First-principles data

monoclinic Cs2S4O13 in C2/c by r²SCAN+rVV10 → mass per unit volume 3.11 g/cc, decomposition energy (negative if stable) -1 meV atom⁻¹, cohesive energy per atom 4.27 eV per atom